Compound, Symmetry, Case, Theory, Remark, Result
Cr₃N₂, -, "film with its surfaces parallel to the (0001) planes, about 7 Å thick, with phosphorus in place of the outermost nitrogen", DFT-PBEsol, -, mean nearest-neighbor separation 1.926 Å; thickness between the outermost atoms 7.755 Å; nearest-neighbor distance between a substituted site and the rest of the film 2.240 Å
HfSc₄Y, No. 38, "(010) face, film thickness 9.8 Å", DFT-PBEsol, -, mean nearest-neighbor separation 3.046 Å; z_max − z_min of the slab's atomic positions 8.568 Å; shortest interatomic distance 2.889 Å
SnAg, No. 87, "(100) face, film thickness 10.6 Å", DFT (r2SCAN), -, mean nearest-neighbor separation 2.881 Å; z_max − z_min of the slab's atomic positions 9.273 Å; shortest interatomic distance 2.828 Å
RhSr₂BaO₅, No. 71, "(100) face, film thickness 3.8 Å", DFT (r2SCAN), -, mean nearest-neighbor separation 2.147 Å; z_max − z_min of the slab's atomic positions 3.120 Å; shortest interatomic distance 1.962 Å
Ni₃Co₂, No. 139, "(101) face, film thickness 9.7 Å", DFT (r2SCAN), -, mean nearest-neighbor separation 2.380 Å; z_max − z_min of the slab's atomic positions 8.904 Å; shortest interatomic distance 2.289 Å
In₂Ni₆C, No. 225, "(111) face, film thickness 13.0 Å", DFT (r2SCAN), -, mean nearest-neighbor separation 2.057 Å; z_max − z_min of the slab's atomic positions 11.54 Å; shortest interatomic distance 1.851 Å
InTi₄, No. 71, "(010) face, film thickness 3.9 Å", DFT (r2SCAN), -, mean nearest-neighbor separation 2.700 Å; z_max − z_min of the slab's atomic positions 2.935 Å; shortest interatomic distance 2.660 Å
CoMgGe, No. 129, "(100) face, film thickness 17.3 Å", DFT (r2SCAN), -, mean nearest-neighbor separation 2.453 Å; z_max − z_min of the slab's atomic positions 15.82 Å; shortest interatomic distance 2.285 Å
AlCuCa, No. 139, "(100) face, film thickness 6.5 Å", DFT-PBEsol, -, mean nearest-neighbor separation 2.649 Å; z_max − z_min of the slab's atomic positions 4.384 Å; shortest interatomic distance 2.380 Å
rubidium hexachlorozirconate (Rb₂ZrCl₆), No. 87, -, DFT-PBEsol, doubtful, mean nearest-neighbor separation 2.682 Å; cell parameter along the c axis 10.18 Å
FeAsTe, P21/c, "(010) surface, 9.1 Å film", DFT (r2SCAN), -, mean nearest-neighbor separation 2.359 Å; z_max − z_min of the slab's atomic positions 7.908 Å; shortest interatomic distance 2.246 Å
Fe4Pt5Ni4, I4/m, "(101) surface, 6.9 Å film", DFT-PBEsol, -, mean nearest-neighbor separation 2.453 Å; z_max − z_min of the slab's atomic positions 6.372 Å; shortest interatomic distance 2.367 Å